## monoclinic HfO2 [P21/c], Y on Hf's site, in its lowest form at each charge
DFT-HSE06 results
remark: not checked against measurements
min eig(Pij), elastic dipole tensor, q = -1, EF − E_VBM = 0 (positive for expansion): 6.2 eV
intermediate principal double-force moment of the defect (elastic dipole, positive = expansive), charge -1, Fermi level at the top of the valence band: 8.9 eV
largest principal value of the elastic dipole tensor in charge state -1 with the Fermi level at the VBM (positive for lattice expansion): 13.2 eV

## InGaZnO4 (indium gallium zinc oxide) [No. 10], interstitial nitrogen, ordered cation arrangement, most stable configuration along its hopping path
DFT-PBEsol results
remark: a rival form or path lies close; not checked against measurements
min eig(Pij), elastic dipole tensor, q = +3, EF − E_VBM = 0 (positive for expansion): 11.4 eV
intermediate principal double-force moment of the defect (elastic dipole, positive = expansive), charge +3, Fermi level at the top of the valence band: 23.9 eV
largest principal value of the elastic dipole tensor in charge state +3 with the Fermi level at the VBM (positive for lattice expansion): 35.4 eV

## diamond cubic elemental silicon, boron substitutional adjacent to a silicon interstitial, ground-state structure at each charge state q
DFT-r2SCAN results
min eig(Pij), elastic dipole tensor, q = -1, EF − E_VBM = 0 (positive for expansion): -7.2 eV
intermediate principal double-force moment of the defect (elastic dipole, positive = expansive), charge -1, Fermi level at the top of the valence band: -6.4 eV
largest principal value of the elastic dipole tensor in charge state -1 with the Fermi level at the VBM (positive for lattice expansion): 14.8 eV

## 4H-carborundum, interstitial aluminum, at the energy minimum of the migration path
DFT-r2SCAN results
remark: not checked against measurements
min eig(Pij), elastic dipole tensor, q = +3, EF − E_VBM = 0 (positive for expansion): 7.3 eV
intermediate principal double-force moment of the defect (elastic dipole, positive = expansive), charge +3, Fermi level at the top of the valence band: 21.0 eV
largest principal value of the elastic dipole tensor in charge state +3 with the Fermi level at the VBM (positive for lattice expansion): 21.0 eV

## alpha-quartz SiO2 [P3221], B on Si's site next to C on O's site, in its lowest form at each charge
DFT-HSE06 results
remark: not checked against measurements
min eig(Pij), elastic dipole tensor, q = +1, EF − E_VBM = 0 (positive for expansion): -19.1 eV
intermediate principal double-force moment of the defect (elastic dipole, positive = expansive), charge +1, Fermi level at the top of the valence band: -1.1 eV
largest principal value of the elastic dipole tensor in charge state +1 with the Fermi level at the VBM (positive for lattice expansion): 6.8 eV

## orthorhombic nickel monosilicide [No. 62], platinum incorporated on the nickel sublattice
DFT-r2SCAN results
remark: not checked against measurements
minimum principal component of the elastic dipole tensor (positive = expansive): 7.4 eV
intermediate principal elastic dipole component (sign convention: positive = expansive): 8.0 eV
largest principal value of the elastic dipole tensor (positive for lattice expansion): 8.7 eV

## wurtzite aluminium nitride, interstitial silicon, at the energy minimum of the migration path
DFT-PBEsol results
remark: a rival form or path lies close; not checked against measurements
lowest eigenvalue of the elastic dipole tensor in charge state 0 (positive for lattice expansion): 23.1 eV
second-largest principal component of the elastic dipole tensor for charge state 0 (positive if the defect expands the lattice): 26.4 eV
maximum eigenvalue of the elastic dipole tensor Pij for q = 0 (positive = expansive): 32.7 eV

## wurtzite gallium(III) nitride, potassium incorporated on the gallium sublattice, ground-state structure at each charge state q
DFT-HSE06 results
remark: not checked against measurements
min eig(Pij), elastic dipole tensor, q = -2, EF − E_VBM = 0 (positive for expansion): 19.3 eV
intermediate principal double-force moment of the defect (elastic dipole, positive = expansive), charge -2, Fermi level at the top of the valence band: 19.3 eV
largest principal value of the elastic dipole tensor in charge state -2 with the Fermi level at the VBM (positive for lattice expansion): 20.3 eV

## α-Al2O3 [R-3c], vacancy of O, in its lowest form at each charge
DFT-HSE06 results
remark: not checked against measurements
min eig(Pij), elastic dipole tensor, q = +2, EF − E_VBM = 0 (positive for expansion): -0.3 eV
intermediate principal double-force moment of the defect (elastic dipole, positive = expansive), charge +2, Fermi level at the top of the valence band: 1.2 eV
largest principal value of the elastic dipole tensor in charge state +2 with the Fermi level at the VBM (positive for lattice expansion): 16.9 eV

## B4 zinc(II) oxide, nickel incorporated on the zinc sublattice, ground-state structure at each charge state q
DFT-r2SCAN results
remark: not checked against measurements
lowest eigenvalue of the elastic dipole tensor in charge state 0 (positive for lattice expansion): -1.2 eV
second-largest principal component of the elastic dipole tensor for charge state 0 (positive if the defect expands the lattice): -0.8 eV
maximum eigenvalue of the elastic dipole tensor Pij for q = 0 (positive = expansive): 1.0 eV

## β-Si3N4 [P63/m], Si on N's site next to interstitial O, in its lowest form at each charge
DFT-r2SCAN results
remark: not checked against measurements
min eig(Pij), elastic dipole tensor, q = -1, EF − E_VBM = 0 (positive for expansion): 20.7 eV
intermediate principal double-force moment of the defect (elastic dipole, positive = expansive), charge -1, Fermi level at the top of the valence band: 23.7 eV
largest principal value of the elastic dipole tensor in charge state -1 with the Fermi level at the VBM (positive for lattice expansion): 34.7 eV

## monoclinic ZrO2 [P21/c], Ta on Zr's site, in its lowest form at each charge
DFT-HSE06 results
remark: the supercell may bias an open shell's anisotropy; not checked against measurements
lowest eigenvalue of the elastic dipole tensor in charge state 0 (positive for lattice expansion): -6.1 eV
second-largest principal component of the elastic dipole tensor for charge state 0 (positive if the defect expands the lattice): -3.0 eV
maximum eigenvalue of the elastic dipole tensor Pij for q = 0 (positive = expansive): -1.0 eV